DFT results

crystal; method; remark; result
Pnma TiSi (210) covered by P63/mmc Hf (10-10); r2SCAN+rVV10; -; "ideal work of separation (W_sep) 3.88 J m⁻²; d_min (film–substrate) 2.63 Å; contact potential difference (CPD) -0.490 eV"
Fm-3m Pt(100) on Pnma LaInO3(100); r2SCAN+rVV10; this method failed a lab check: work of separation; ideal work of separation (W_sep) 1.96 J m⁻²
P-3m1 BaMg2P2 (0001) covered by P4/nmm SnO (001); r2SCAN+rVV10; -; "ideal work of separation (W_sep) 0.438 J m⁻²; d_min (film–substrate) 2.98 Å; interface dipole barrier -0.0856 eV"
CuZn (110) on an Al2O3 (100) (β-gallia type) substrate; r2SCAN+rVV10; this method failed a lab check: a work of adhesion's change between two substrates; "separation work 0.450 J m⁻²; Wad (capped at 2γ_metal) 0.446 J m⁻²; wetting angle 136 deg"
P21/m Pt6Si5 (001) covered by Fd-3m LaMg2 (111); r2SCAN+rVV10; -; "ideal work of separation (W_sep) 3.47 J m⁻²; d_min (film–substrate) 2.66 Å; contact potential difference (CPD) -2.09 eV"
P63/mmc CuScO2 (11-20) covered by P-4m2 InGaP2 (001) [zincblende (100)]; r2SCAN+rVV10; -; "ideal work of separation (W_sep) 1.14 J m⁻²; d_min (film–substrate) 1.94 Å; interface dipole barrier 1.61 eV"
Pm-3m PbTiO3 (100) covered by Pnma Sb2S3 (101), coincidence cell 2; r2SCAN+rVV10; -; "ideal work of separation (W_sep) 0.608 J m⁻²; d_min (film–substrate) 2.15 Å; interface dipole barrier 1.21 eV"
R-3m SnSb2Te4 (0001) covered by R-3 Zn2SiO4 (21-31); r2SCAN+rVV10; -; "ideal work of separation (W_sep) 0.446 J m⁻²; d_min (film–substrate) 2.65 Å; interface dipole barrier 0.984 eV"
Pca21 CoAsS(100) on I41/a SrWO4(001), fit 2; r2SCAN+rVV10; -; "ideal work of separation (W_sep) 0.975 J m⁻²; d_min (film–substrate) 2.12 Å; interface dipole barrier 0.891 eV"
P21/c MoO2 (010) covered by P4/mmm SrNb4O6 (001); r2SCAN+rVV10; -; "ideal work of separation (W_sep) 1.71 J m⁻²; d_min (film–substrate) 2.34 Å; contact potential difference (CPD) -3.91 eV"
Fm-3m Ir(111) on Pm-3m TaIr3(111); r2SCAN+rVV10; -; "ideal work of separation (W_sep) 6.12 J m⁻²; d_min (film–substrate) 2.72 Å; contact potential difference (CPD) 0.167 eV"
P63/mmc WSe2 (0001) covered by R-3 CrCl3 (0001); r2SCAN+rVV10; -; "ideal work of separation (W_sep) 0.304 J m⁻²; d_min (film–substrate) 3.77 Å; interface dipole barrier -0.0386 eV"
F-43m AlSb (110) covered by P21/m ZrSe3 (001); r2SCAN+rVV10; -; "ideal work of separation (W_sep) 0.316 J m⁻²; d_min (film–substrate) 2.35 Å; interface dipole barrier 0.277 eV"
I-42d AgInS2 (110) covered by Cmcm InI (111); r2SCAN+rVV10; -; "ideal work of separation (W_sep) 0.519 J m⁻²; d_min (film–substrate) 2.85 Å; interface dipole barrier -0.590 eV"
I4/mcm Hf2Si (211) covered by P42/mnm RuO2 (100); r2SCAN+rVV10; -; "ideal work of separation (W_sep) 5.62 J m⁻²; d_min (film–substrate) 2.00 Å; contact potential difference (CPD) 1.53 eV"
two-layer HfSeS; r2SCAN+rVV10; this method failed a lab check: work of separation; work of adhesion (Wad) 0.276 J m⁻²
P42/mnm SnO2 (100) covered by Pnma BaCl2 (001), coincidence cell 2; r2SCAN+rVV10; -; "ideal work of separation (W_sep) 0.549 J m⁻²; d_min (film–substrate) 2.58 Å; interface dipole barrier -1.44 eV"
Pnma La2TiO5 (010) covered by Pm-3m TmMg (100); r2SCAN+rVV10; this method failed a lab check: work of separation; ideal work of separation (W_sep) 1.88 J m⁻²
Fm-3m Rb2O (100) covered by Fm-3m TiN (100); r2SCAN+rVV10; this method failed a lab check: work of separation; ideal work of separation (W_sep) 0.312 J m⁻²
P63/mcm Y5Si3 (10-10) covered by P6/mmm NbAu2 (10-10), coincidence cell 3; r2SCAN+rVV10; -; "ideal work of separation (W_sep) 3.28 J m⁻²; d_min (film–substrate) 2.34 Å; contact potential difference (CPD) 1.76 eV"
F-43m CdS (110) covered by Cmcm Hf3AlN (001); r2SCAN+rVV10; this method failed a lab check: work of separation; ideal work of separation (W_sep) 2.17 J m⁻²
P63mc InN (10-10) covered by R-3m RbLuS2 (0001); r2SCAN+rVV10; -; "ideal work of separation (W_sep) 0.363 J m⁻²; d_min (film–substrate) 3.15 Å; interface dipole barrier -2.98 eV"
Im-3m Na(110) on Pm-3m PdCu3(110); r2SCAN+rVV10; -; "ideal work of separation (W_sep) 1.63 J m⁻²; d_min (film–substrate) 2.75 Å; contact potential difference (CPD) -1.52 eV"
Pnma Ca3SiO (100) covered by Fm-3m CaF2 (110); r2SCAN+rVV10; -; "ideal work of separation (W_sep) 1.14 J m⁻²; d_min (film–substrate) 2.21 Å; interface dipole barrier -0.790 eV"